Computed values

When a phosphorus–vacancy defect pair (PIn–VIn) in ZB InP (q = -1) is calculated with r2SCAN (remark: such values missed their lab check, which had only other elements; one k-point can split like atoms by about 0.3 eV), the defect-induced change in the 2p binding energy of one phosphorus atom 4.1 Å from the center of the defect (initial-state model, relative to the perfect crystal) is -0.86 eV, the defect-induced change in the 2p binding energy of one phosphorus atom 4.2 Å from the center of the defect (initial-state model, relative to the perfect crystal) is 0.70 eV, the In 3d ΔBE (initial state, defective minus perfect crystal, 4-atom average at 5.4 Å from the defect center) is -0.49 eV and the defect-induced change in the 3d binding energy of one indium atom 6.1 Å from the center of the defect (initial-state model, relative to the perfect crystal) is -0.48 eV.